Calculated properties

Within r2SCAN, a Zn atom (bonded to 4 O; 2.77 Å from the defect) at interstitial H (charge -1; as H on metal; nearest metals Ga at 1.5 Å, Ga at 2.5 Å, Zn at 2.8 Å, Ga at 3.3 Å and Ga at 3.4 Å) in amorphous InGaZnO4 of low density (5.53 g/cm³) (remark: such values missed their lab check; a learned potential made the glass; usually not the lowest form at this charge; includes a lasting rearrangement of the glass) is found to have a ⁶⁷Zn quadrupole coupling C_Q (eQV_zz/h) of -14.4 MHz and an electric field gradient asymmetry parameter of 0.29.